Fe3CoPt2 (space group P2/m) / PET-OMat-S (machine-learned potential) / V/N 13.2 A^3/atom
tetragonal Sc₂CrNi₉ (space group P4/mmm), +1% axial strain in the [001] direction / PBEsol / theoretical Eg 0.00 eV
monoclinic Ag₂HgSiSTe₃ (space group Cm) / r²SCAN / theoretical Eg 0.63 eV
tetragonal Rh₅Pd₄ (space group I4/mmm) / N12 / electronic DOS in a window of about ±0.2 eV centered on the Fermi energy 2.123 states/eV per atom